First-principles data

Task: estimate the evGW0@PBEsol result for Pb5ZnSe6 in C2/m (+3% uniaxial strain along [001]).
Answer: calculated minimum direct band gap 0.910 eV

Q: What does MACE-MPA-0 (machine-learned potential) give for Cd₂FeRh₄Zn in P4/mmm (remark: not the ground state)?
A: The second-order elastic constant C44 is 70.11 GPa, the Poisson's ratio (Voigt–Reuss–Hill average) is 0.355, the longitudinal wave speed c_L in a polycrystal is 4.601 km/s, the polycrystalline shear wave velocity is 2.184 km/s and the Debye characteristic temperature from elastic data is 293.9 K.

Task: estimate the vdW-DF-C09 result for Ag5Se2Cl in C2/m (+0.8% biaxial strain in the (001) plane).
Answer: electron effective mass 0.21 mₑ

Task: estimate the PET-OMat-S (machine-learned potential) result for Cr3NbTi2N6 in P3m1.
Answer: G_VRH 128.6 GPa, VRH Young's modulus 325.7 GPa, second-order elastic constant C11 416.2 GPa, second-order elastic constant C12 142.6 GPa, second-order elastic constant C13 156.8 GPa and second-order elastic constant C33 351.8 GPa

Q: What does PBEsol give for MoCr2Ge in Ama2 (-1% biaxial strain in the (010) plane)?
A: The N(E) within ~0.2 eV of E_F is 0.693 states/eV per atom, the E_strain is 3.893 meV per atom and the direction-averaged in-plane stress σ_ip (positive for tension) is -4.815 GPa.

Q: What does PBEsol give for In4NSb3 in R3m (at 6 GPa)?
A: The N(E) within ~0.2 eV of E_F is 0.218 states/eV per atom.

Task: estimate the PET-OMat-S (machine-learned potential) result for n = 2 Ruddlesden–Popper Ba₃Hf₂S₇.
Answer: average volume per atom 26.8 Å³ per atom

Task: estimate the GLLB-SC result for Ca₂SSb₂Sr₂ in I4/mmm (under +4.5% shear between [001] and [110]).
Answer: electron effective mass 0.32 mₑ

Q: What does r2SCAN give for InTi₅ in Cmmm (+1.5% [010] uniaxial strain)?
A: The N(E) within ~0.2 eV of E_F is 1.266 states/eV per atom.

Task: estimate the PBEsol result for lithium indium oxide in R3̄m.
Answer: electron effective mass 0.32 mₑ

Q: What does r2SCAN give for fcc gold?
A: The extinction coefficient k at 193 nm is 1.284.

Task: estimate the PET-OMAD-S+D3(BJ) (machine-learned potential) result for Cu3N in Pm-3m (+1.6% biaxial strain in the (110) plane).
Answer: E_strain 3.585 meV per atom and direction-averaged in-plane stress σ_ip (positive for tension) 2.711 GPa

Q: What does HSE06 give for CrPd5Te in P4/mmm (at 4 GPa)?
A: The calculated E_g is 0.00 eV.

Task: estimate the PBEsol result for InAl3As2P2 in P3m1.
Answer: average volume per atom 22.9 Å³ per atom

Task: estimate the rev-vdW-DF2 result for C2HgN2 in I-42d (at 4 GPa).
Answer: hole conductivity effective mass (directional harmonic mean) 2.743 mₑ

Q: What does LDA give for C₆H₄ClNO in P2₁ (pressure: 1 GPa) (remark: doubtful)?
A: The electron effective mass is 5.23 mₑ.

Task: estimate the PET-MAD-S 1.6 (machine-learned potential) result for Mo₁₁W in Immm (under +3.6% shear between [001] and [010]).
Answer: E_strain 6.376 meV per atom and σ_shear 3.583 GPa

Q: What does HSE06+D3(BJ) give for C₁₀H₁₂N₂Te₄ in P1̄ (remark: doubtful: it includes the strain energy of another functional's geometry)?
A: The formation enthalpy is 0.10 eV atom⁻¹.

Q: What does PBEsol give for zeta-C₃V₄?
A: The average volume per atom is 9.5 Å³ per atom.

Q: What does r2SCAN give for Al₂C₂Mo₅N in R3̄m?
A: The formation enthalpy is -0.13 eV atom⁻¹.

Q: What does r2SCAN0 give for FLi₆O₅P in F4̄3m?
A: The calculated E_g is 8.42 eV.

Task: estimate the r2SCAN result for CrMnV₂ in P4/mmm.
Answer: Debye characteristic temperature from elastic data 558.7 K

Q: What does PET-OMAD-S (machine-learned potential) give for InPd₃ in Pm3̄m ((110) biaxial strain, ε = +2.4%)?
A: The E_strain is 12.70 meV per atom and the direction-averaged in-plane stress σ_ip (positive for tension) is 5.286 GPa.

Q: What does rev-vdW-DF2 give for SSe₇Sn₂Ti₂ in P3m1?
A: The formation enthalpy is -0.55 eV atom⁻¹.